hybrid DFT (HSE06) gives ordered GaP0.5Sb0.5 (R3m, No. 160) (-1.2% biaxial strain parallel to (0001)) a calculated band gap of 0.32 eV.

HSE06+D3(BJ) predicts that BiInSb2S6 (Cm, No. 8) has a calculated band gap of 1.37 eV.

hybrid DFT (HSE06) predicts that Sr2TiGaN (P4/mmm, No. 123) has a calculated band gap of 0.00 eV.

DFT (LDA) gives SnPtS4 (P-3m1, No. 164) a calculated band gap of 0.65 eV.

r2SCAN+SOC gives Cd2HfZn3 (P4/mmm, No. 123) a calculated band gap of 0.00 eV.

r2SCANh predicts that ordered SeIBr0.5Cl0.5 (P1, No. 1) has a calculated band gap of 1.57 eV.

HSE03 predicts that ordered Rb0.5Cs0.5O3 (Cmmm, No. 65) has a calculated band gap of 0.00 eV.

DFT (r2SCAN) gives La5Ta2O12 (C2/m, No. 12) (remark: doubtful: a missing or small moment may come from starting with too little spin, or none) a calculated band gap of 0.00 eV.

GW (G₀W₀@HSE06) predicts that RbBeCl3 (Cmc21, No. 36) has a calculated band gap of 8.37 eV.

DFT (r2SCAN) predicts that La2HfZrO7 (Cm, No. 8) (under an applied pressure of 15 GPa) has a calculated band gap of 3.53 eV.

GLLB-SC gives Sr3Se2Te (P-3m1, No. 164) a calculated band gap of 3.65 eV.

HISS predicts that Ni4SeO3 (I-42m, No. 121) (remark: doubtful) has a calculated band gap of 3.12 eV.

hybrid DFT (HSE06) predicts that ordered Cd0.6Zn0.4Se0.8Te0.2 (Imm2, No. 44) has a calculated band gap of 1.25 eV.

hybrid DFT (HSE06) predicts that LaNbSe4 (C2/c, No. 15) has a calculated band gap of 0.33 eV.

hybrid DFT (HSE06) predicts that W5Ru3 (Cmmm) has a calculated band gap of 0.00 eV.

DFT (LDA) gives CoPd7 (Fm-3m) a calculated band gap of 0.00 eV.

optB88-vdW predicts that CdHfF6 (Fm-3m) has a calculated band gap of 5.91 eV.

TASK predicts that ordered Sn0.5Ge0.25Si0.25 (P-4m2, No. 115) has a calculated band gap of 0.56 eV.

hybrid DFT (HSE06) gives Ti3Mo2Si3C8 (P3m1, No. 156) a calculated band gap of 0.00 eV.

GW (G₀W₀@HSE06) gives ordered Ga0.75Al0.25P0.5Sb0.5 (Pmm2, No. 25) a calculated band gap of 1.18 eV.

PBEsol+DMFT predicts that NbVN2 (P3m1) has a calculated band gap of 0.00 eV.

hybrid DFT (HSE06) predicts that La3CuGe3 (Imm2, No. 44) has a calculated band gap of 0.00 eV.

DFT (r2SCAN) gives BeHgS2 (Cm, No. 8) (+1.5% biaxial strain parallel to (001)) a calculated band gap of 1.49 eV.

DFT (PBEsol) predicts that ordered PbS0.75Te0.25 (Cmmm, No. 65) has a calculated band gap of 0.00 eV.